crystal  case  theory  r(O–H) for the most positive H [Å]  E$_{ZPE}$ [kJ mol⁻¹]  coordination number of Cu
[Cu(NO$_3$)$_3$(H$_2$O)$_2$]⁻ in aqueous solution  square pyramidal, doublet, ligand bound by 3 O; ligand, in any protonation state: nitrate  B3LYP-D4/C-PCM with no outer waters  0.971  255.1  5